Formula & System & Theory & Remark & BE(C 1s) relative to E_vac of the surface prior to adsorption (single-line experimental calibration) [eV] \\
\hline
amorphous SiO₂ with a surface OH density of 4.1 nm⁻² & C atom (in C6H16N2Zr; bonded to 3 H and N; one of 2 alike) of the adsorbed product of the step O-H* + O-Zr(NEtMe)3* → (O)2Zr(NEtMe)2* + HNEtMe (earlier: Zr(NEtMe)4 binds at O-H and loses NEtMe as HNEtMe), at a coverage of 0.69/nm² & PBEsol ΔSCF on r2SCAN+rVV10 geometries & its lab check passed, but had no case like this; one small patch, and a learned potential made the glass; the surface is metastable, as it has a lower form; the product may have lower forms & 290.74 \\
hydroxylated m-HfO₂(001) at a bridging OH coverage of 7.6 nm⁻² & C atom (in C5HF6O2; bonded to 3 F and C; one of 2 alike) of reacted hexafluoroacetylacetone (enol) (split into C5HF6O2 (on Hf) and H (on O)), at a coverage of 0.95/nm² & HSE06 ΔSCF on r2SCAN+rVV10 geometries & its lab check passed, but had no case like this; other products may be lower & 297.62 \\